Computed values

DFT-HSE06 run on YNb₂B₆ in P6/mmm, #191 finished: near-Fermi-level density of states (DOS, window half-width ≈ 0.2 eV) = 0.202 states/eV per atom
vdW-DF3-opt2 run on Zr₃FeAl₃Si₂ in P6̄2m, #189 finished: near-Fermi-level density of states (DOS, window half-width ≈ 0.2 eV) = 0.674 states/eV per atom